DFT results

r2SCAN with HSE06 band edges gives Co3Zr on amorphous HfO2 (remark: a learned potential made the glass; doubtful) a p-SBH of 4.04 eV. r2SCAN with HSE06 band edges predicts that HfO₂ with a Ti₃Ni metal gate (remark: a learned potential made the glass; doubtful) has a p-SBH of 4.31 eV. r2SCAN with hybrid band edges gives a Ta₀.₈Ti₀.₂O₂.₄/4H-SiC gate stack (remark: a learned potential made the glass) a valence band offset (barrier for holes from the semiconductor into the insulator) of 2.11 eV. r2SCAN with hybrid band edges gives a La₂Si₂O₇/4H-SiC gate stack (remark: a learned potential made the glass) a valence band offset (barrier for holes from the semiconductor into the insulator) of 1.87 eV. r2SCAN with HSE06 band edges gives SiO₂ with a SnZr metal gate (remark: a learned potential made the glass; doubtful) a p-SBH of 5.02 eV. r2SCAN with HSE06 band edges gives ZrO₂ with a CuTc metal gate (remark: a learned potential made the glass; doubtful) a p-SBH of 3.79 eV. r2SCAN with HSE06 band edges predicts that GaIr on amorphous SiO2 (remark: a learned potential made the glass; doubtful) has a p-SBH of 4.99 eV. r2SCAN with HSE06 band edges gives Al₂O₃ with an AuCr metal gate (remark: a learned potential made the glass; doubtful) a p-SBH of 3.80 eV.